Simulation summary

Q: What does r2SCAN give for an O atom (bonded to 1 In and 3 Zn; 3.18 Å from the defect) at an O vacancy (charge 0; the missing O was bonded to 2 In and 1 Zn; nearest metals Zn at 1.7 Å, In at 2.1 Å, In at 2.5 Å, Zn at 2.7 Å and In at 3.0 Å) in amorphous In-Zn oxide (In:Zn = 5:1) (remark: not checked against measurements; a learned potential made the glass; it may ionize in a larger cell; with the core hole its sign may differ)?
A: The initial-state O 1s core-level binding energy shift relative to the O average in the defect-free film is 0.37 eV and the ΔE_B(O 1s, initial state) with respect to the same site in the defect-free cell is 0.13 eV.

Q: What does r2SCAN give for an O atom (bonded to 3 In; 3.53 Å from the defect) at interstitial H (charge +1; as a hydroxyl; nearest metals Zn at 2.6 Å, In at 2.6 Å, Ga at 2.6 Å, In at 2.7 Å and Zn at 2.8 Å) in amorphous InGaZnO4 (remark: not checked against measurements; a learned potential made the glass; includes a lasting rearrangement of the glass; without the cell's charged background, about 0.2 eV higher per unit of positive charge; with the core hole its sign may differ)?
A: The initial-state O 1s core-level binding energy shift relative to the O average in the defect-free film is -0.30 eV and the ΔE_B(O 1s, initial state) with respect to the same site in the defect-free cell is -0.06 eV.